DFT results

When Si-O bond breaking by F⁻(aq) in SiO2 modeled as a Si(OH)F2-OSiH3 cluster (4 further explicit waters, etchant at 1 mol/L, associative path) is calculated with ωB97M-V/SMD//B3LYP-D4 (remark: this method missed its lab check), the electronic energy of the 4th TS (H is transferred) minus the sum of the electronic energies of the isolated reactants is -37.3 kJ mol⁻¹, the E(adduct INT4) − E(separated reactants) is -54.0 kJ mol⁻¹, the relative electronic energy of the Si–O bond-breaking transition state TS5 (separated reactants as zero) is -52.8 kJ mol⁻¹ and the product complex (PC) electronic energy relative to infinitely separated reactants is -81.7 kJ mol⁻¹.
We ran ωB97M-V/SMD//B3LYP-D4 on the aqueous oxidation of the Si-Si bond of SiF3-SiF3 (a cluster model of silicon) by peracetic acid (3 further explicit waters, etchant at 1 mol/L, multistep oxidation) (remark: this method missed its lab check; no saddle was found, so a constrained structure stands in for it) and found that its electronic energy of the fourth transition state relative to the separated reactants (Si-O breaks and H transfer) is -71.0 kJ/mol.
We ran ωB97M-V/SMD//B3LYP-D4 on the oxidation of the Cd–Te bond in the CdTe cluster model Cd(OH)(H2O)2-TeH by Br2 in aqueous solution (3 further explicit waters, etchant at 1 mol/L, multistep oxidation) (remark: this method missed its lab check; the vibrations don't confirm a saddle; a structure keeps a stray imaginary mode; includes the metal's uptake of water; the metal may hold too few waters) and found that its electronic energy of the fourth transition state relative to the separated reactants (Cd-Br forms and Cd-Te breaks) is -241.4 kJ/mol.
When the aqueous cleavage of the Si-N bond of SiF3-NHSiF3 (a cluster model of silicon nitride) by F⁻ (3 further explicit waters, etchant at 1 mol/L, associative path) is calculated with ωB97M-V/SMD//B3LYP-D4 (remark: this method missed its lab check), the relative electronic energy of TS4 (Si–N bond breaking, separated reactants set to zero) is -123.5 kJ mol⁻¹ and the product complex (PC) electronic energy relative to infinitely separated reactants is -144.7 kJ mol⁻¹.